Compound  Symmetry  System  Functional  Result
In3Ga2As2P3  R3m  -  HSE06  calculated lowest direct band-gap energy E$_{dir}$ 0.768 eV
NaO$_2$Tl  R3m, no. 160  -  DD-RSH-CAM  calculated lowest direct band-gap energy E$_{dir}$ 2.559 eV
CaKP  P$\bar{6}$2m, no. 189  -  HSE06  calculated lowest direct band-gap energy E$_{dir}$ 1.205 eV; orientationally averaged effective hole mass (harmonic average) 0.909 m_0
CsH$_2$N  Cm, no. 8  +1% biaxial strain in the (100) plane  PBEsol+SOC  calculated lowest direct band-gap energy E$_{dir}$ 1.871 eV